crystal	space group	case	functional	result
Ga2AsP	Pca21	2 + 2 superlattice	HSE06 hybrid DFT	hole mass (harmonic mean over directions) 0.225 m_e
CsRbMgCdSb2	Pmm2	1 + 1 superlattice	HSE06 hybrid DFT	hole mass (harmonic mean over directions) 0.400 m_e; shear modulus (Hill average) 11.89 GPa; Young's modulus (Hill average) 29.36 GPa; highest zone-centre vibration of the computed cell 229.3 cm⁻¹; Poisson's ratio (Hill average) 0.234; longitudinal speed of sound in a polycrystal 2.724 km/s